{"compound": "Cs2GeCl6 (cesium hexachlorogermanate)", "space_group": "Fm-3m", "method": "r2SCAN", "magnetic moment [μB/atom]": 0.0}
{"compound": "(121)-oriented LuO3V perovskite surface", "method": "r2SCAN+U", "ionization potential [eV]": 4.5}
{"compound": "MgInGaO4", "space_group": "R3m", "system": "gap: HSE06, wavelength: 589, thickness: 500", "method": "r2SCAN", "calculated Kane energy of the transition across the least direct gap [eV]": 2.81}
{"compound": "FeMo3Ta4", "space_group": "Pmmm", "method": "r2SCAN", "magnetic moment [μB/atom]": 0.0}
{"compound": "In2SbP", "space_group": "P-4m2", "method": "HSE06", "calculated band gap [eV]": 0.3}
{"compound": "AlMgSc3", "space_group": "Cmcm", "method": "r2SCAN", "volume [Å³/atom]": 22}
{"compound": "Mg(IO3)2 (magnesium iodate)", "space_group": "P3", "method": "r2SCAN+rVV10", "density [g/cm³]": 4.96, "energy above competing phases [meV/atom]": 18, "cohesive energy [eV/atom]": 3.44}
{"compound": "(10-13)-oriented IKO6Pb surface", "space_group": "P312", "method": "r2SCAN", "remark": "may be polar", "surface energy [J/m2]": 0.5}
{"compound": "BCuHg2S4", "space_group": "I-4", "method": "r2SCAN", "shear modulus [GPa]": 30, "Young's modulus [GPa]": 79}
{"compound": "MgHf4N5", "space_group": "I4/m", "method": "r2SCAN", "energy of the cheapest swap of two unlike atoms [eV]": 0.29}
{"compound": "wurtzite magnesium selenide", "method": "r2SCAN", "shear modulus [GPa]": 17, "Young's modulus [GPa]": 47}
{"compound": "(110)-oriented Ge6Ir7Sc4 surface", "space_group": "Im-3m", "method": "r2SCAN", "surface energy [J/m2]": 2.0}